bare Ru(0001), reaction Hf(NMe2)4 → Hf(NMe2)3* + NMe2* (Hf(NMe2)4 = tetrakis(dimethylamido)hafnium) at a full inhibitor layer of 1,2,4-triazole (bound by triazole → C2H3N3*; 3.8 per nm²), less one molecule per cell,, 1.57 nm² cell; optB88-vdW//r2SCAN+rVV10 (remark: not checked against measurements; the inhibitors move aside, over an unknown barrier; the top may be a constrained point on the way into the layer); transition-state energy (relative to the separated reactants) -0.83 eV; shift of the transition-state energy by the inhibitor (inhibited less uninhibited surface, each at its best site) 1.73 eV
clean W(110), reaction Mo(NMe2)4 → C8H23MoN4* + H* (by C-H scission; Mo(NMe2)4 = tetrakis(dimethylamido)molybdenum), supercell area of 1.13 nm²; optB88-vdW//r2SCAN+rVV10 (remark: r2SCAN+rVV10 missed its lab check on barriers; other bonds change too); transition-state energy (relative to the separated reactants) -3.64 eV
amorphous Si3N4 with 4.3 NH2 and 4.3 NH per nm², reaction N-H* + Ru(EtCp)2 → N-Ru(EtCp)* + EtCpH (Ru(EtCp)2 = bis(ethylcyclopentadienyl)ruthenium) at a full inhibitor layer of HCOOH (bound by HCOOH + NH2* → CHO2* + NH3; 4.3 per nm²), 1.16 nm² cell; ωB97M-V//r2SCAN+rVV10 (remark: not checked against measurements; its edge-sharing tetrahedra may be unusually reactive; one patch of a glass that a learned potential made; the slab has a lower form); transition-state energy (relative to the separated reactants) 2.33 eV; activation barrier (from the adsorbed state) 3.57 eV; shift of the transition-state energy by the inhibitor (inhibited less uninhibited surface, each at its best site) 0.34 eV; reaction energy (from the separated reactants to the adsorbed products) 0.97 eV; reaction energy (from the separated reactants to the separated products) 2.36 eV
a-Al2O3 with a surface OH coverage of 7.2 per nm², reaction MoOF4 → MoOF3* + F* at a full inhibitor layer of acetic acid (bound by AcOH + OH* → C2H3O2* + H2O; 5.4 per nm²), less one molecule per cell,, supercell area of 1.11 nm²; rev-vdW-DF2//r2SCAN+rVV10 (remark: not checked against measurements; one patch of a glass that a learned potential made; the reference layer relaxed to a lower form; the slab has a lower form); transition-state energy (relative to the separated reactants) 0.68 eV; activation barrier (from the adsorbed state) 1.54 eV; shift of the transition-state energy by the inhibitor (inhibited less uninhibited surface, each at its best site) 1.12 eV; reaction energy (from the separated reactants to the adsorbed products) 0.25 eV
a-HfO2 with a surface OH coverage of 6.7 per nm², reaction O-H* + Hf(NEtMe)4 → O-Hf(NEtMe)3* + HNEtMe (Hf(NEtMe)4 = tetrakis(ethylmethylamido)hafnium) at a full inhibitor layer of trimethoxy(propyl)silane (bound by Si(nPr)(OMe)3 + H* → SiC5H13O2* + CH4O; 2.5 per nm²), supercell area of 1.19 nm²; optB88-vdW//r2SCAN+rVV10 (remark: not checked against measurements; from a constrained structure, not a true saddle; one patch of a glass that a learned potential made); transition-state energy (relative to the separated reactants) 2.91 eV; activation barrier (from the adsorbed state) 3.97 eV; shift of the transition-state energy by the inhibitor (inhibited less uninhibited surface, each at its best site) 5.09 eV
a-SiO2, reaction Si-O + H2 → Si-H + H-O of one molecule with one Si-O bond, attack at the Si of one SiO4 unit, 1.63 Å bond taken as typical, leaving O shared by 2 Si with a bridging angle of 142°; rev-vdW-DF2 on r2SCAN+rVV10 geometries (remark: barely checked against measurements; a learned potential made the glass; probably about 0.2 eV too low, to judge by coupled cluster on molecules); transition-state energy (relative to the free gas and the empty glass) 2.63 eV; activation barrier (from the molecule's lowest state beside the bond) 2.76 eV